| Compound | Case | Theory | Remark | Maximum restoring force F_max on O [eV/Å] | Outward normal displacement of O at peak force [Å] | Outgoing angle θ_out measured from the normal as the O gets clear of the surface [deg] | Lateral kinetic energy of the O atom as it clears the surface [eV] | Lattice kinetic energy as the departing O atom clears the slab [eV] | Largest displacement of any substrate atom when the oxygen atom breaks free of the surface [Å] |
|---|---|---|---|---|---|---|---|---|---|
| bare a-Al₂O₃ | recoil ejection of O from the surface, one trajectory with 11.21 eV imparted along the outward normal to the topmost atom, O, held to the surface by 2 O-Al bonds, 1.11 nm² surface cell at 0 K | r2SCAN molecular dynamics | a learned potential made the glass | 6.04 | 0.98 | 43 | 0.56 | 0.68 | 0.85 |
| clean TiN(100) surface after addition of 8.4 O/nm² | recoil ejection of O from the surface, one trajectory with 11.04 eV imparted along the outward normal to the topmost atom, O, held to the surface by 2 O-Ti bonds, 0.71 nm² surface cell at 0 K | r2SCAN molecular dynamics | - | 5.47 | 1.16 | 28 | 0.40 | 1.00 | 0.48 |